Computed values

formula	case	theory	result
the first transition state in the aqueous cleavage of the Si-N bond of Si(NH2)F2-N(SiH3)2 (a cluster model of silicon nitride) by HF with H3O⁺	3 further explicit waters, etchant at 1 mol/L, its parts already together, associative path; at this point: Si-F forms and H transfer	B3LYP-D4/C-PCM	Si-N bond distance (bond to the leaving group) 1.668 Å; unsigned wavenumber of the imaginary mode 42 cm-1; Si-F distance (forming bond) 3.171 Å; bond angle between the attacking and departing groups 82 deg
first transition state in the aqueous cleavage of the Si-N bond of Si(NH2)2F-NHSiH3 (a cluster model of silicon nitride) by HF with H3PO4	3 further explicit waters, etchant at 1 mol/L, its parts already together, associative path; at this point: Si-F forms	B3LYP-D4/C-PCM	Si-N bond distance (bond to the leaving group) 1.676 Å; unsigned wavenumber of the imaginary mode 61 cm-1; Si-F distance (forming bond) 3.066 Å; bond angle between the attacking and departing groups 64 deg
the first transition state in the aqueous cleavage of the Si-N bond of Si(OH)3-NH2 (a cluster model of silicon nitride) by H3PO4	3 further explicit waters, etchant at 1 mol/L, associative path; at this point: Si-O forms	B3LYP-D4/C-PCM	Si-N bond distance (bond to the leaving group) 1.836 Å; unsigned wavenumber of the imaginary mode 56 cm-1; Si-O distance (forming bond) 2.843 Å; bond angle between the attacking and departing groups 168 deg
first transition state in the aqueous cleavage of the Si-N bond of Si(NH2)2(OH)-NHSiH3 (a cluster model of silicon nitride) by OH⁻ with N(CH3)4⁺	3 further explicit waters, etchant at 1 mol/L, its parts already together, associative path; at this point: Si-O forms	B3LYP-D4/C-PCM	Si-N bond distance (bond to the leaving group) 1.750 Å; unsigned wavenumber of the imaginary mode 116 cm-1; Si-O distance (forming bond) 2.527 Å; bond angle between the attacking and departing groups 173 deg
third intermediate in the aqueous cleavage of the Si-N bond of Si(NH2)2(OH)-N(SiH3)2 (a cluster model of silicon nitride) by acid hydrolysis with H3O⁺	3 further explicit waters, etchant at 1 mol/L, associative path; at this point: adduct	B3LYP-D4/C-PCM	Si-N bond distance (bond to the leaving group) 1.797 Å
third transition state in the aqueous cleavage of the Si-N bond of Si(NH2)3-NHSi(NH2)3 (a cluster model of silicon nitride) by acid hydrolysis with H3O⁺	3 further explicit waters, etchant at 1 mol/L, associative path; at this point: H transfer	B3LYP-D4/C-PCM	Si-N bond distance (bond to the leaving group) 1.751 Å; unsigned wavenumber of the imaginary mode 919 cm-1
sixth transition state in the aqueous cleavage of the Si-N bond of Si(NH2)3-NHSi(CH3)3 (a cluster model of SiCN) by HF with H3O⁺	3 further explicit waters, etchant at 1 mol/L, its parts already together, associative path; at this point: Si-N breaks	B3LYP-D4/C-PCM	Si-N bond distance (bond to the leaving group) 2.857 Å; unsigned wavenumber of the imaginary mode 82 cm-1
the first transition state in the aqueous cleavage of the Si-N bond of Si(SiH3)(NH2)2-NHSiH3 (a cluster model of silicon-rich nitride) by HF with H3O⁺	3 further explicit waters, etchant at 1 mol/L, its parts already together, associative path; at this point: Si-F forms	B3LYP-D4/C-PCM	Si-N bond distance (bond to the leaving group) 1.721 Å; unsigned wavenumber of the imaginary mode 80 cm-1; Si-F distance (forming bond) 2.335 Å; bond angle between the attacking and departing groups 178 deg
first transition state in the aqueous cleavage of the Si-N bond of SiH(OH)2-NHSiH3 (a cluster model of silicon nitride) by F⁻	3 further explicit waters, etchant at 1 mol/L, associative path; at this point: Si-F forms	B3LYP-D4/C-PCM	Si-N bond distance (bond to the leaving group) 1.714 Å; unsigned wavenumber of the imaginary mode 42 cm-1; Si-F distance (forming bond) 2.412 Å; bond angle between the attacking and departing groups 78 deg
the second intermediate in the aqueous cleavage of the Si-N bond of Si(NHSiH3)2(OH)-NHSiH3 (a cluster model of silicon nitride) by water (helped by ethylenediamine)	3 further explicit waters, etchant at 1 mol/L, associative path; at this point: adduct	B3LYP-D4/C-PCM	Si-N bond distance (bond to the leaving group) 1.781 Å
the second transition state in the aqueous cleavage of the Si-N bond of Si(NH2)3-NHSi(OH)3 (a cluster model of silicon nitride) by HF with H3O⁺	3 further explicit waters, etchant at 1 mol/L, its parts already together, associative path; at this point: Si-O forms	B3LYP-D4/C-PCM	Si-N bond distance (bond to the leaving group) 1.768 Å; unsigned wavenumber of the imaginary mode 96 cm-1; Si-O distance (forming bond) 2.551 Å; bond angle between the attacking and departing groups 76 deg
gaseous Si(NMe2)2⁺	doublet, cation of: bis(dimethylamido)silicon	ωB97X-D3(BJ)	distance from central Si to ligand N 1.660 Å; angle between two Si–N bonds 120 deg
fifth transition state in the aqueous cleavage of the Si-N bond of Si(NH2)2(OH)-NHSiH3 (a cluster model of silicon nitride) by HF with HCl	3 further explicit waters, etchant at 1 mol/L, its parts already together, associative path; at this point: Si-N breaks	B3LYP-D4/C-PCM	Si-N bond distance (bond to the leaving group) 2.879 Å; unsigned wavenumber of the imaginary mode 116 cm-1
third transition state in the aqueous cleavage of the Si-N bond of Si(NH2)3-NHSi(CH3)3 (a cluster model of SiCN) by water	3 further explicit waters, in pure water, associative path; at this point: H transfer	B3LYP-D4/C-PCM	Si-N bond distance (bond to the leaving group) 2.010 Å; unsigned wavenumber of the imaginary mode 687 cm-1
first transition state in the aqueous cleavage of the Si-N bond of Si(OH)2-NH in the ring Si(OH)2NH(SiH2NH) (a cluster model of silicon nitride) by acid hydrolysis with H3O⁺	3 further explicit waters, etchant at 1 mol/L, associative path; at this point: Si-O forms	B3LYP-D4/C-PCM	Si-N bond distance (bond to the leaving group) 1.715 Å; unsigned wavenumber of the imaginary mode 33 cm-1; Si-O distance (forming bond) 2.551 Å; bond angle between the attacking and departing groups 82 deg
the first intermediate in the aqueous cleavage of the Si-N bond of Si(NH2)3-NHSiH3 (a cluster model of silicon nitride) by H2F3⁻	3 further explicit waters, etchant at 1 mol/L, associative path; at this point: adduct	B3LYP-D4/C-PCM	Si-N bond distance (bond to the leaving group) 1.737 Å; new Si–F bond length 1.730 Å; ∠(new ligand–central atom–leaving group) 91 deg
the second transition state in the aqueous cleavage of the Si-N bond of Si(NH2)2F-NHSiH3 (a cluster model of silicon nitride) by water	3 further explicit waters, in pure water, associative path; at this point: 3 H transfers	B3LYP-D4/C-PCM	Si-N bond distance (bond to the leaving group) 1.746 Å; unsigned wavenumber of the imaginary mode 549 cm-1
second intermediate in the aqueous cleavage of the Si-N bond of Si(OH)3-NHSiF3 (a cluster model of silicon nitride) by HF with H3O⁺	3 further explicit waters, etchant at 1 mol/L, its parts already together, associative path; at this point: adduct	B3LYP-D4/C-PCM	Si-N bond distance (bond to the leaving group) 1.741 Å; new Si–F bond length 1.710 Å; ∠(new ligand–central atom–leaving group) 90 deg
seventh transition state in the aqueous cleavage of the Si-N bond of Si(NH2)3-NHSi(OH)3 (a cluster model of silicon nitride) by HF with H3O⁺	3 further explicit waters, etchant at 1 mol/L, its parts already together, associative path; at this point: H transfer	B3LYP-D4/C-PCM	Si-N bond distance (bond to the leaving group) 1.991 Å; unsigned wavenumber of the imaginary mode 437 cm-1
the reactant complex of the gas-phase reaction Si(CH3)2(N(CH3)2)2 + SiH3OH → Si(CH3)2(OSiH3)(N(CH3)2) + HN(CH3)2	singlet; second reactant: a molecular model of a lone silanol, in its smallest model; surface modeled: silica	ωB97X-D3(BJ)	interatomic distance R(Si-N) for the bond cleaved during the reaction 1.77 Å; Si–N Mayer BO (bond cleaved in the reaction) 0.93; interatomic distance R(H-O) for the bond cleaved during the reaction 0.99 Å; H–O Mayer BO (bond cleaved in the reaction) 0.85; Si–O separation for the bond created by the reaction 3.68 Å; MBO of the Si–O bond that forms in the reaction 0.03
the transition state of the gas-phase reaction Si(CH3)3(N(CH3)2) + Si(OH)(OSiH3)3 → Si(OH)(CH3)3 + Si(OSiH3)3(N(CH3)2)	singlet path; second reactant: a molecular model of a lone silanol; surface modeled: silica	ωB97X-D3(BJ)	Si-N distance (forming bond) 1.85 Å; MBO of the forming Si–N bond 0.80
fifth transition state in the aqueous cleavage of the Si-N bond of Si(NH2)F2-NH2 (a cluster model of silicon nitride) by H3PO4	3 further explicit waters, etchant at 1 mol/L, associative path; at this point: 2 H transfers	B3LYP-D4/C-PCM	Si-N bond distance (bond to the leaving group) 1.911 Å; unsigned wavenumber of the imaginary mode 491 cm-1
third transition state in the aqueous cleavage of the Si-N bond of Si(OH)2F-NHSiH3 (a cluster model of silicon nitride) by acid hydrolysis with H3O⁺	3 further explicit waters, etchant at 1 mol/L, associative path; at this point: Si-N breaks	B3LYP-D4/C-PCM	Si-N bond distance (bond to the leaving group) 2.683 Å; unsigned wavenumber of the imaginary mode 70 cm-1
fourth transition state in the aqueous cleavage of the Si-N bond of Si(NH2)3-NHSi(CH3)3 (a cluster model of SiCN) by water (helped by H3PO4)	3 further explicit waters, etchant at 1 mol/L, associative path; at this point: Si-O forms	B3LYP-D4/C-PCM	Si-N bond distance (bond to the leaving group) 1.703 Å; unsigned wavenumber of the imaginary mode 84 cm-1; Si-O distance (forming bond) 2.790 Å; bond angle between the attacking and departing groups 173 deg
second transition state in the aqueous cleavage of the Si-N bond of Si(NH2)F2-NH2 (a cluster model of silicon nitride) by water	3 further explicit waters, in pure water, associative path; at this point: H transfer	B3LYP-D4/C-PCM	Si-N bond distance (bond to the leaving group) 1.753 Å; unsigned wavenumber of the imaginary mode 329 cm-1
third transition state in the aqueous cleavage of the Si-N bond of Si(NH2)2-NH in the ring Si(NH2)2NH(SiH2NH)2 (a cluster model of silicon nitride) by acid hydrolysis with H3O⁺	3 further explicit waters, etchant at 1 mol/L, associative path; at this point: 2 H transfers	B3LYP-D4/C-PCM	Si-N bond distance (bond to the leaving group) 1.815 Å; unsigned wavenumber of the imaginary mode 943 cm-1
third intermediate in the aqueous cleavage of the Si-N bond of Si(NH2)3-NHBH2 (a cluster model of SiBN) by acid hydrolysis with H3O⁺	3 further explicit waters, etchant at 1 mol/L, associative path; at this point: adduct	B3LYP-D4/C-PCM	Si-N bond distance (bond to the leaving group) 1.827 Å
first transition state in the aqueous cleavage of the Si-N bond of Si(NHSiH3)2F-NHSiH3 (a cluster model of silicon nitride) by water (helped by NH4⁺)	3 further explicit waters, etchant at 1 mol/L, associative path; at this point: Si-O forms	B3LYP-D4/C-PCM	Si-N bond distance (bond to the leaving group) 1.711 Å; unsigned wavenumber of the imaginary mode 42 cm-1; Si-O distance (forming bond) 2.575 Å; bond angle between the attacking and departing groups 80 deg
product complex of the gas-phase ligand exchange Cu(Me-amd) + Si2H6 → CuH + CH3NC(CH3)N(CH3)SiH2SiH3	singlet; Me-amd: N,N'-dimethylacetamidinate	ωB97X-D3(BJ)	Si–N separation for the bond created by the reaction 1.79 Å; MBO of the Si–N bond that forms in the reaction 0.94
product complex of the gas-phase reaction Si(CH3)3(NHSi(CH3)3) + Si(OH)(OSiH3)3 → Si(OH)(CH3)3 + Si(CH3)3(NHSi(OSiH3)3)	singlet; second reactant: a molecular model of a lone silanol; surface modeled: silica	ωB97X-D3(BJ)	interatomic distance R(Si-N) for the bond cleaved during the reaction 4.16 Å; Si–N Mayer BO (bond cleaved in the reaction) 0.00; interatomic distance R(Si-O) for the bond cleaved during the reaction 3.09 Å; Si–O Mayer BO (bond cleaved in the reaction) 0.07; Si–O separation for the bond created by the reaction 1.66 Å; MBO of the Si–O bond that forms in the reaction 1.10
gas-phase ligand exchange SiH3N(CH3)2 + Al(C2H5)3 → SiH3CH2CH3 + Al(N(CH3)2)(C2H5)2	-	ωB97X-D3(BJ)	first reactant's reacting Si–N bond length 1.72 Å; Mayer's bond order for the reacting silicon-nitrogen bond in the first-listed reactant 1.11; Hirshfeld partial charge on the Si atom of the first reactant 0.34 e; separation between the Al and C atoms of the second reactant's reacting bond 1.96 Å; Mayer bond order (MBO) of the reactive Al–C bond in the second reactant 1.03; q(Al) (Hirshfeld, second reactant) 0.57 e
gaseous Si(NMe2)3(OEt)	name: tris(dimethylamino)(ethoxy)silane	ωB97X-D3(BJ)	distance from central Si to ligand N 1.710 Å; R_Si–O 1.651 Å; minimum N-Si-N angle 106 deg; maximum N-Si-N angle 115 deg; narrowest N–Si–O angle 103 deg; max. bond angle N-Si-O 115 deg